First-principles data

r²SCAN gives Na2Cu2MgZnTe4 (space group P21/m) a density ρ of 4.90 g/cm³, an E_compound − E_competing phases of 79 meV atom⁻¹ and a cohesive energy of 2.84 eV/atom.